Calculated properties

hexagonal lanthanum(III) oxide (+1% uniaxial strain parallel to [11-20]) was studied in LAK, where its average electron effective mass equals 1.30 m0.
triclinic AlGaP2Te4Se4 (space group P1) (-0.5% uniaxial strain parallel to [100]) was studied in HSE06, where its average electron effective mass equals 0.60 m0.
tetragonal bismuthyl bromide (-3% biaxial strain parallel to (001)) was studied in rev-vdW-DF2 (remark: doubtful: two programs disagree under rev-vdW-DF2), where its average electron effective mass equals 0.39 m0.
orthorhombic InGaS3 (indium gallium sulfide) (space group Cmc2_1) (-1.2% biaxial strain parallel to (010)) was studied in r2SCAN+D3(BJ), where its average electron effective mass equals 0.26 m0.
rhombohedral SbGaBr6 (space group R-3) was studied in r²SCAN, where its average electron effective mass equals 0.96 m0.
Within r2SCAN+D3(BJ), monoclinic C4H8N2S4 (space group C2/m) (remark: doubtful) is found to have an average electron effective mass of 1.52 m0.
rhombohedral Na2ScInCl6 (sodium scandium indium chloride) (space group R3) (uniaxial ε_[1-100] = +2.25%, ε⊥ = 0) was studied in PBEsol (remark: doubtful), where its average electron effective mass equals 4.81 m0.
Within r²SCAN, tetragonal Ba2CdO3 (barium cadmium oxide) (space group I4/mmm) (cell parameters taken from Sr2CdO3) (remark: doubtful) is found to have an average electron effective mass of 0.60 m0.
NaAg3HfTe4 (space group P-43m) was studied in r²SCAN, where its average electron effective mass equals 2.61 m0.
rhombohedral RbCrSe2 (rubidium chromium selenide) (space group R-3m) was studied in WC, where its average electron effective mass equals 0.36 m0.
Within HSE06, Cs6OSe2 (space group P-3m1) is found to have an average electron effective mass of 0.33 m0.
monoclinic Ba2ZnHgO4 (barium zinc mercury oxide) (space group P2/m) was studied in SCAN+rVV10, where its average electron effective mass equals 0.65 m0.
triclinic C8H16N2O8S2 (space group P-1) (-1% uniaxial strain parallel to [001]) was studied in rVV10, where its average electron effective mass equals 3.56 m0.
Within mTASK, KNbO3 (space group Amm2) (at 2.5 GPa) is found to have an average electron effective mass of 0.53 m0.
CaZrN2O8 (space group P-3) was studied in mBJ (remark: doubtful), where its average electron effective mass equals 4.24 m0.
Within vdW-DF-C09, tetragonal AgAlGeS4 (space group I-4) (uniaxial ε_[001] = +2%, ε⊥ = 0) (remark: doubtful) is found to have an average electron effective mass of 0.91 m0.